formula & functional & shortest bond from adsorbate Ru to surface Ru [Å] & shortest bond from adsorbate C to surface Ru [Å] & shortest bond from adsorbate H to surface Ru [Å] & longest Ru-C bond length within the adsorbate [Å] & C-H bond length within the adsorbate [Å] & longest C-C bond length within the adsorbate [Å] \\
\hline
Ru(C2H5)Cp adsorbed on Ru(10-15) & rev-vdW-DF2 & 2.48 & 2.22 & 1.86 & 2.17 & 1.21 & 1.53 \\